Simulation summary

formula, space group, method, density of states within about 0.2 eV of the Fermi level [states/eV per atom], mean Fermi velocity [10⁵ m/s], Drude plasma energy (mean over directions) [eV], Drude plasma energy (in the basal plane) [eV], Drude plasma energy (along c) [eV], "resistivity times mean free path, ρλ (mean over directions) [10⁻¹⁶ Ω m²]"
In2NAs, R3m, PBEsol, 0.181, 4.128, 2.147, 2.379, 1.585, 49.71